DFT results

With rev-vdW-DF2 on r²SCAN+rVV10 geometries, we obtain for one H2O molecule in Si32P4O74 supercell representing PSG with Si/P = 8 (at one supercell's bottleneck, ringed by 9 Si, 2 P and 11 O atoms and centred 1.54 Å from the nearest atom of the empty host, with a closest H–O contact of 1.61 Å) (remark: not checked against measurements; the glass is a bond-switching model) a gas permeation barrier, taken as the maximum insertion energy along the easiest path through the glass with respect to the free gas of 0.29 eV and an ETS − E_min for diffusion (TS: highest point of the easiest path through the glass, min: lowest-energy site) of 0.80 eV. With r²SCAN+rVV10, we obtain for one N2 molecule in amorphous SiO2 of ordinary density, built by bond switching (at one cell's bottleneck, in a ring of 8 Si and 8 O atoms, centred 2.03 Å from the nearest atom of the undisturbed glass, closest contact N to O 2.52 Å) (remark: this method missed its lab check on average over such films; the glass is a bond-switching model; the top is approximate, as no saddle converged) a gas permeation barrier, taken as the maximum insertion energy along the easiest path through the glass with respect to the free gas of 0.98 eV, an ETS − E_min for diffusion (TS: highest point of the easiest path through the glass, min: lowest-energy site) of 1.26 eV and a permeation-barrier zero-point correction ΔE_ZPE of 0.05 eV. Calculations on one Ne atom in amorphous SiO2 network averaging 1/6 OH group per Si atom (model stoichiometry Si36O75H6) with PBE0-D3(BJ) on r²SCAN+rVV10 geometries (remark: not checked against measurements; the glass is a bond-switching model; in some cells the top is approximate, as no saddle converged) yield a gas permeation barrier, taken as the maximum insertion energy along the easiest path through the glass with respect to the free gas (median of 5 supercells) of 0.44 eV and a median diffusion barrier over 5 cells (highest point on the lowest-barrier path through the glass, relative to the lowest-energy site) of 0.53 eV. Calculations on one H2O molecule in non-crystalline TiO2 (at the bottleneck of one simulation cell, centered 2.04 Å from the nearest atom of the unperturbed glass, shortest guest–host contact H···O 1.59 Å) with r²SCAN+rVV10 (remark: not checked against measurements; a learned potential made the glass; for the intact gas, which may also react with the glass; the gas only turns or shifts at the saddle; a lower path may be missing) yield a gas permeation barrier, taken as the maximum insertion energy along the easiest path through the glass with respect to the free gas of 1.40 eV, an ETS − E_min for diffusion (TS: highest point of the easiest path through the glass, min: lowest-energy site) of 1.98 eV and a permeation-barrier zero-point correction ΔE_ZPE of 0.12 eV. Calculations on one triplet O2 molecule in fluorosilicate glass (SiOF) with 7 atomic percent fluorine (model composition Si36F8O68) (permeation bottleneck of one glass cell, within a ring comprising 7 silicon and 7 oxygen atoms, nearest atom of the undisturbed matrix 2.06 Å from the centre, shortest contact 2.57 Å, O to O) with r²SCAN+rVV10 (remark: not checked against measurements; the glass is a bond-switching model; the search can miss sites where the gas takes an electron or reacts) yield a gas permeation barrier, taken as the maximum insertion energy along the easiest path through the glass with respect to the free gas of 0.35 eV, an ETS − E_min for diffusion (TS: highest point of the easiest path through the glass, min: lowest-energy site) of 0.67 eV and a permeation-barrier zero-point correction ΔE_ZPE of 0.05 eV. With r²SCAN on r²SCAN+rVV10 geometries, we obtain for one triplet O2 molecule in amorphous Si2N2O (at one cell's bottleneck, in a ring of 5 Si, 4 N and 1 O atoms, centred 1.9 Å from the nearest atom of the undisturbed glass, closest contact O to O 2.20 Å) (remark: not checked against measurements; a learned potential made the glass; the search can miss sites where the gas takes an electron or reacts; for the intact gas, which may also react with the glass; the gas is partly an ion, which semilocal DFT favours) a gas permeation barrier, taken as the maximum insertion energy along the easiest path through the glass with respect to the free gas of 3.95 eV and an ETS − E_min for diffusion (TS: highest point of the easiest path through the glass, min: lowest-energy site) of 3.66 eV. Calculations on one Ne atom in organosilicate glass (SiCOH) with CH2 as a quarter of its bridges (modelled as Si32C16O48H32) (at one cell's bottleneck, centred 1.85 Å from the nearest atom of the undisturbed glass, closest contact Ne to H 2.07 Å) with rev-vdW-DF2 on r²SCAN+rVV10 geometries (remark: not checked against measurements; the glass is a bond-switching model) yield a gas permeation barrier, taken as the maximum insertion energy along the easiest path through the glass with respect to the free gas of 0.12 eV and an ETS − E_min for diffusion (TS: highest point of the easiest path through the glass, min: lowest-energy site) of 0.17 eV. Calculations on one H2 molecule in a-SiC:H with 42 at.% H (modeled as Si40C44H60) with r²SCAN+rVV10 (remark: not checked against measurements; the glass is a bond-switching model) yield a gas permeation barrier, taken as the maximum insertion energy along the easiest path through the glass with respect to the free gas (median of 5 supercells) of 0.77 eV, a zero-point-corrected permeation barrier (maximum along the most favorable pathway through the glass, referenced to the isolated gas-phase species, median of 5 simulation cells) of 0.89 eV, a median diffusion barrier over 5 cells (highest point on the lowest-barrier path through the glass, relative to the lowest-energy site) of 0.87 eV and a ZPE-corrected diffusion barrier (highest point on the lowest-barrier path through the glass, relative to the most stable site, median of 5 cells) of 0.90 eV.